Computed values

* (101) tetragonal intermetallic RhAl8 surface (I4/mmm, no. 139), 10.7 Å slab: DFT-r2SCAN surface energy γ 1.11 J m-2
* Ti3IrPdIn3 (P-6), Mn substituting for Ti, 1 in 9: DFT (LDA) D(E) averaged from about 0.4 eV below to about 0.4 eV above E_F 0.758 states/eV per atom, spin polarization near the Fermi level 0.71 %, total spin moment m_s of the cell 3.967 Bohr magnetons, maximum spin magnetic moment on a single atom 3.751 Bohr magnetons
* hexagonal NbC (niobium monocarbide) (P6_3/mmc, no. 194), tantalum-for-niobium substitution (site 1 of 2), on 1 of 24 sublattice sites: DFT-r2SCAN lattice parameter a 3.150 Å, length of lattice vector c 15.68 Å, ⟨d⟩ from the doped site to its 6 NNs 2.248 Å, relative change in volume per atom -0.050 %
* tetragonal Ba2Au5SbAs2 (P-4m2, no. 115): MS0 (remark: doubtful) D(E) averaged from about 0.4 eV below to about 0.4 eV above E_F 0.309 states/eV per atom
* orthorhombic intermetallic YSc2Cu (Cmcm, no. 63), neutral vacant scandium site, 32-atom supercell: DFT-r2SCAN largest displacement magnitude among host-lattice atoms 0.598 Å
* Ga3B2NP4 (R3m), (11-20) surface, 6.9 Å film: HISS+SOC (remark: doubtful: it includes the strain energy of another functional's geometry) surface energy γ 0.81 J m-2
* orthorhombic yttrium scandium nitride (YScN2) (Cmmm, no. 65), oxygen-for-nitrogen substitution (site 4 of 4), on 1 of 24 sublattice sites: DFT-r2SCAN lattice parameter a 4.724 Å, b-axis lattice constant 14.07 Å, length of lattice vector c 4.714 Å, ⟨d⟩ from the doped site to its 6 NNs 2.401 Å, relative change in volume per atom -0.268 %
* orthorhombic Si5C7 (Pmm2, no. 25), neutral vacant silicon site (site 2 of 5), Si-rich environment, 48 atoms per supercell: r2SCAN-L (remark: doubtful: it includes the strain energy of another functional's geometry) E_f -1.25 eV